Calculated properties

crystal; space group; system; method; remark; defect formation energy [eV]
monoclinic In7As3Sb4; Cm; neutral In-on-As antisite (In_As) (site 2 of 3), 42-atom host supercell, chemical potentials taken from the elemental phases; r2SCAN+D4; doubtful: it includes the strain energy of another functional's geometry; 1.82
tetragonal TiNbCo4Al2; P-4m2; neutral Al-on-Ti antisite (Al_Ti), 32-atom host supercell, chemical potentials taken from the elemental phases; DFT-r2SCAN; -; -0.17
tetragonal Pd12AuIn3; P4/mmm; neutral In monovacancy (V_In) (site 1 of 2), 32-atom host supercell, chemical potentials taken from the elemental phases; PET-OMat-S (machine-learned potential); -; 3.19
WNi6Ga; P4/mmm; neutral Ga vacancy, 32-atom cell, from the pure elements; DFT-HSE06; doubtful: it includes the strain energy of another functional's geometry; 2.17